Computed values

Q: What does HSE give for Cd2MgCaSe4 (P2/m)?
A: The theoretical minimum direct energy gap is 1.558 eV.

Q: What does GGA-PBEsol give for Sn2Pb3Se6 (C2)?
A: The modulus of rigidity (Hill average) is 16.67 GPa, the Young's modulus (Voigt–Reuss–Hill average) is 42.39 GPa, the Poisson's ratio (Voigt–Reuss–Hill average) is 0.271, the polycrystalline longitudinal elastic wave velocity vl is 2.750 km s⁻¹, the transverse sound velocity vt of the polycrystalline aggregate is 1.541 km s⁻¹ and the Debye temperature from elastic wave velocities is 166.9 K.

Q: What does HSEsol give for alpha-ThSi2-type LaGe2 (I41/amd) (+1.5% uniaxial strain along [001]) (remark: without LO-TO splitting)?
A: The highest optical phonon frequency at Γ is 225 cm-1.

Task: estimate the GGA-PBEsol result for Cd4HgS3Se2 (Imm2) (remark: without LO-TO splitting).
Answer: highest optical phonon frequency at Γ 283 cm-1

Task: estimate the r²SCAN result for Cs3TeO4H (P-43m).
Answer: mh* (harmonic average over directions) 0.740 m_0

Task: estimate the MACE-MPA-0 (machine-learned potential) result for Pb3CdSn2Se6 (Amm2) (remark: without LO-TO splitting).
Answer: highest optical phonon frequency at Γ 143 cm-1

Q: What does optPBE-vdW give for Ba3Ti2S6 (I4/mmm)?
A: The DOS within ~0.4 eV of EF is 0.688 states/eV per atom, the electron spin polarization in an energy window around EF is 25.57 % and the largest on-site spin moment is 0.296 μ_B.

Task: estimate the PET-OMAD-S (machine-learned potential) result for Zn5S4Se (I-4).
Answer: lowest zone-centre optic mode frequency (negative when imaginary) 86.16 cm-1, lattice thermal conductivity (κxx + κyy + κzz)/3 at 300 K 21.64 W/(m·K), κ_lat ⊥ c at 300 K 22.00 W/(m·K), lattice thermal conductivity κL along c at 300 K 20.92 W/(m·K) and average lattice thermal conductivity of the isotopically pure crystal at 300 K 23.41 W/(m·K)

Task: estimate the PET-OMat-S (machine-learned potential) result for Hf2ZrTa3Ti6 (Cmmm).
Answer: lowest zone-centre optic mode frequency (negative when imaginary) 39.15 cm-1

Q: What does LDA give for LiCu2VSe3S (Cm) (remark: doubtful)?
A: The mh* (harmonic average over directions) is 0.591 m_0.

Q: What does HSEsol give for Ag2InSnSb2 (R3m) (uniaxially strained by -2.25% along [0001])?
A: The DOS within ~0.2 eV of EF is 0.276 states/eV per atom, the E_strain is 1.358 meV atom⁻¹ and the uniaxial normal stress (compression negative) is -0.760 GPa.

Task: estimate the PET-OMAD-S+D3(BJ) (machine-learned potential) result for N (C2/c) (uniaxially strained by -1% along [001]) (remark: doubtful: it relaxed to a cell whose proportions differ from the given one's by over 8%).
Answer: E_strain -0.081 meV atom⁻¹ and uniaxial normal stress (compression negative) -0.008 GPa